HSEsol run on TiGeSi2N4O2 in P1 (remark: doubtful: it includes the strain energy of another functional's geometry) finished: mixing enthalpy with respect to Cc GeSiN2O and Cc TiSiN2O = 9.726 meV/atom